orthorhombic HfO2 (Pca2_1), Hf-site Sc next to Hf-site Sr by PBE0 -> binding energy (positive if they attract) (Sc_Hf(0) + Sr_Hf(0) → Sc_Hf–Sr_Hf(0)) 0.68 eV, binding energy (positive if they attract) (Sc_Hf(-1) + Sr_Hf(0) → Sc_Hf–Sr_Hf(-1)) 0.58 eV, binding energy (positive if they attract) (Sc_Hf(-1) + Sr_Hf(-2) → Sc_Hf–Sr_Hf(-3)) -0.29 eV